Calculated properties

compound  symmetry  method  remark  result
BeCu2GeS4  I-42m  DFT-r2SCAN  -  α_a (300 K) 7.0 ppm/K; axial thermal expansivity (1/b)(db/dT) at 300 K 7.0 ppm/K; linear thermal expansion coefficient along the c axis at 300 K 14.9 ppm/K
shandite-type SnInCo3S2  -  r2SCAN+SOC  The undoped crystal's own electrons and holes change the coefficient by 10 μV/K or more up to 10¹⁹ per cm³ at 300 K, up to 10²⁰ at 600 K and up to 10²¹ at 900 K, and the second set's often at heavier doping and lower temperature too. Those values hang on the gap, and on giving electrons and holes the same relaxation time. r2SCAN usually makes a gap too narrow. HSE06 gives these bands a gap of 0.62 eV  ratio of a-axis electrical conductivity to relaxation time at 300 K without doping 0.055 ×10¹⁸ per Ω m s; ratio of a-axis electrical conductivity to relaxation time at 600 K without doping 1.6 ×10¹⁸ per Ω m s; ratio of a-axis electrical conductivity to relaxation time at 900 K without doping 5.6 ×10¹⁸ per Ω m s; intrinsic σ/τ along c at 300 K 0.13 ×10¹⁸ per Ω m s; intrinsic σ/τ along c at 600 K 3.3 ×10¹⁸ per Ω m s; intrinsic σ/τ along c at 900 K 10 ×10¹⁸ per Ω m s